compound & space group & case & method & transition level below conduction band (0/-1) [eV] \\
\hline
orthorhombic Y2W3O12 & Pbcn & F on O's site, site 8d at 0.24 0.18 0.48 & r²SCAN with HSE06 band edges & 0.79 \\